DFT results

formula, case, theory, remark, result
α-cristobalite SiO2(101) slab bearing 4.9 single silanols (≡Si-OH) per square nanometer of surface, "band of the C-C stretch of CH bonded to two C and Hf (mixed with the rock of CH3 bonded to N; the lower in wavenumber of 2 such; one mode per cell) at the reacting site before the step O-Hf(C5H5)(NMe2)2* → O-HfH(C5H5)(NMe2)* + MeN=CH2 (earlier: HfCp(NMe2)3 binds at O-H and loses NMe2 as HNMe2), 1.6 nm² supercell", GGA-PBEsol, -, bond length averaged over the stretching bonds 1.419 Å
β-Si3N4(0001) with 6.0 NH2 and 6.0 NH per nm², "band of the symmetric N-H stretch of hydrogen-bonded NH2 bonded to Hf and Si (one mode per cell) at the reacting site before the step N-H* + N-HfCl3* → (N)2HfCl2* + HCl (earlier: HfCl4 binds at N-H and loses Cl as HCl), 1.5 nm² cell", r2SCAN+rVV10, -, bond length averaged over the stretching bonds 1.021 Å; longitudinal Cartesian force constant between the bonded atoms 38.2 eV/Å²; hydrogen-to-chlorine distance in the hydrogen bond 2.29 Å
"Si(100)-(2×1), with one H on each dimer atom", "band of the Si-H stretch of SiH bonded to three Si (6 modes per cell) at the reacting site before the step Si-H* + Ru(EtCp)(dmpd) → Si-Ru(EtCp)* + Hdmpd (dmpd = 2,4-dimethylpentadienyl), 1.2 nm² cell", GGA-PBEsol, -, bond length averaged over the stretching bonds 1.506 Å
Ru(0001) with hcp-site O at one-quarter-monolayer coverage in a (2×2) arrangement, "band of the C-C stretch of CH3 bonded to C (2 modes per cell) at the reacting site after the step ZnEt2 → ZnEt* + Et*, 1.0 nm² supercell", GGA-PBEsol, the product may have lower forms, bond length averaged over the stretching bonds 1.516 Å
amorphous Al2O3 with 7.2 OH per nm², "band of the Al-O stretch of OH bonded to Al (one mode per cell) at the reacting site after the step O-H* + HfCl4 → O-HfCl3* + HCl, 1.1 nm² cell", GGA-PBEsol, "one small patch, and a learned potential made the glass; other bonds also changed, which the equation doesn't show; the product may have lower forms", bond length averaged over the stretching bonds 1.701 Å
"monoclinic HfO2(001) after amination, bearing bridging NH2 at 3.8 nm⁻² and bridging OH at 3.8 nm⁻²", "band of the symmetric N-H stretch of NH2 bonded to two Hf (one mode per cell) at the reacting site before the step N-H* + SiMe3(NMe2) → N-SiMe3* + HNMe2, 1.1 nm² supercell", rev-vdW-DF2, -, bond length averaged over the stretching bonds 1.023 Å